Computed values

r²SCAN gives monoclinic LiVMoO$_{6}$ [No. 8] an average electron effective mass of 5.50 m_0. r²SCAN gives monoclinic K$_{2}$Ag(CO$_{3}$)$_{2}$ [No. 12] an average electron effective mass of 0.62 m_0. r²SCAN predicts that hexagonal RaPtO$_{3}$ [No. 186] has an average electron effective mass of 1.60 m_0. r2SCAN+rVV10 predicts that monoclinic Tl$_{2}$TbHoS$_{4}$ [No. 10] has an average electron effective mass of 0.99 m_0.